DFT results

SrSiF6 (R-3m); G0W0@r2SCAN; calculated smallest vertical QP gap minus fundamental QP gap (G₀W₀ without e–h interaction) 0.00 eV
AlGaAg2S4 (#82); G0W0@r2SCAN; calculated smallest vertical QP gap minus fundamental QP gap (G₀W₀ without e–h interaction) 0.00 eV
wurtzite MgTe (P63mc); G0W0@r2SCAN; calculated smallest vertical QP gap minus fundamental QP gap (G₀W₀ without e–h interaction) 0.00 eV
ThNI (#59); G0W0@r2SCAN; calculated smallest vertical QP gap minus fundamental QP gap (G₀W₀ without e–h interaction) 0.30 eV
ilmenite-type SnCaO3; G0W0@r2SCAN; calculated smallest vertical QP gap minus fundamental QP gap (G₀W₀ without e–h interaction) 0.29 eV
SnLiPS (#29); G0W0@r2SCAN; calculated smallest vertical QP gap minus fundamental QP gap (G₀W₀ without e–h interaction) 0.00 eV
Pd4Ba3K2O8 (#6); G0W0@r2SCAN; calculated smallest vertical QP gap minus fundamental QP gap (G₀W₀ without e–h interaction) 0.03 eV
C14H6N6Se (#2); G0W0@r2SCAN; calculated smallest vertical QP gap minus fundamental QP gap (G₀W₀ without e–h interaction) 0.04 eV
ScLiGeS4 (#63); G0W0@r2SCAN; calculated smallest vertical QP gap minus fundamental QP gap (G₀W₀ without e–h interaction) 0.29 eV
GaInS3 (#58); G0W0@r2SCAN; calculated smallest vertical QP gap minus fundamental QP gap (G₀W₀ without e–h interaction) 0.13 eV
C42H22O2N6S8 (#2); G0W0@r2SCAN; calculated smallest vertical QP gap minus fundamental QP gap (G₀W₀ without e–h interaction) 0.32 eV
MgBO2F (#29); G0W0@r2SCAN; calculated smallest vertical QP gap minus fundamental QP gap (G₀W₀ without e–h interaction) 0.00 eV
columbite-type V2CdO6; G0W0@r2SCAN; calculated smallest vertical QP gap minus fundamental QP gap (G₀W₀ without e–h interaction) 0.03 eV
ScCsGeSe4 (#82); G0W0@r2SCAN; calculated smallest vertical QP gap minus fundamental QP gap (G₀W₀ without e–h interaction) 0.13 eV
AlBe2PN4 (#121); G0W0@r2SCAN; calculated smallest vertical QP gap minus fundamental QP gap (G₀W₀ without e–h interaction) 0.11 eV
C6N4Se2Cl2 (#84); G0W0@r2SCAN; calculated smallest vertical QP gap minus fundamental QP gap (G₀W₀ without e–h interaction) 0.10 eV